Simulation summary

compound; case; method; d(N_ads–Rh_surf), shortest [Å]; N–O bond length in the adsorbate [Å]
NO adsorbate on the Rh(111) slab with a pre-existing adlayer of 1.9 Cp rings/nm²; 1.57 nm² cell; rev-vdW-DF2; 2.01; 1.23